Calculated properties

According to r2SCAN meta-GGA, skutterudite PrOs₄Sb₁₂ (remark: metallic, and in good metals electrons carry most of the heat) has a K/μ of 1.81, a longitudinal speed of sound of 4.48 km/s, a shear wave velocity of 2.53 km/s, a Debye-averaged speed of sound of 2.81 km/s, a Debye temp. of 289 K and a glass limit of κ_lat of 0.63 W m⁻¹ K⁻¹.
At the r2SCAN meta-GGA level, elpasolite-type (NH₄)₂NaInF₆ shows an electron DOS effective mass of 0.56 m₀, a Nc at 300 K of 1e+19 per cm³, an energy separation to the next conduction band of 3.82 eV, a hole effective mass of 8.8 m₀, a valence band DOS mass of 36 m₀ and an effective valence band density of states (300 K) of 5.5e+21 per cm³.
According to r2SCAN+rVV10, Ta₆O₁₃(TeO₃)₂ (P6₃/m, No. 176) (remark: elastically unstable) has a D_calc of 7.90 g/cm^3.
At the r2SCAN meta-GGA level, Rb₂CaCu₃F₁₂ (C2/m, No. 12) shows an unsigned quadrupole coupling constant (QCC) of Ca of 4.24 MHz and a highest nuclear quadrupole resonance frequency of calcium of 0.898 MHz.